First-principles data

amorphous SiO2 with 4.1 OH per nm², reaction (O)2Ta(NMe2)3* + H2O → (O)2Ta(NMe2)2(OH)* + HNMe2 (co-reactant's ligand exchange; following O-H* + Ta(NMe2)5 → O-Ta(NMe2)4* + HNMe2 and then O-H* + O-Ta(NMe2)4* → (O)2Ta(NMe2)3* + HNMe2; the grafted Ta is bonded to two O of the surface), 1.45 nm² cell
functional: transition-state theory on rev-vdW-DF2//r2SCAN+rVV10
remark: r2SCAN+rVV10 missed its lab check on barriers; a higher saddle may lie on the way; one patch of a glass that a learned potential made
log10 of the pseudo-first-order rate constant (s⁻¹) for reaction of a free site with the gas at 1 Torr and 100 °C: 4.6
log10 of the pseudo-first-order rate constant (s⁻¹) for reaction of a free site with the gas at 1 Torr and 200 °C: 4.0
log10 of the pseudo-first-order rate constant (s⁻¹) for reaction of a free site with the gas at 1 Torr and 300 °C: 3.6
log10 of the pseudo-first-order rate constant (s⁻¹) for reaction of a free site with the gas at 1 Torr and 400 °C: 3.3
log10 k for the surface reaction of the adsorbed reactant (k in s⁻¹, 100 °C): 5.8
log10 k for the surface reaction of the adsorbed reactant (k in s⁻¹, 200 °C): 7.2

Ge(100)-(2×1), with one OH and one H on each dimer, and every OH on the same side of the row, reaction O-H* + SiCl4 → O-SiCl3* + HCl (first ligand exchange), 1.28 nm² cell
functional: transition-state theory on HSE06-D3(BJ)//r2SCAN+rVV10
remark: r2SCAN+rVV10 missed its lab check on barriers
log10 of the gas-surface reaction rate in s⁻¹ per free site at a reactant gas pressure of 1 Torr and 100 °C: 3.6
log10 of the gas-surface reaction rate in s⁻¹ per free site at a reactant gas pressure of 1 Torr and 200 °C: 3.0
log10 of the gas-surface reaction rate in s⁻¹ per free site at a reactant gas pressure of 1 Torr and 300 °C: 2.7
log10 of the gas-surface reaction rate in s⁻¹ per free site at a reactant gas pressure of 1 Torr and 400 °C: 2.4
log10 k (s⁻¹) for barrier crossing from the adsorbed state, 100 °C: 8.6
log10 k (s⁻¹) for barrier crossing from the adsorbed state, 200 °C: 9.6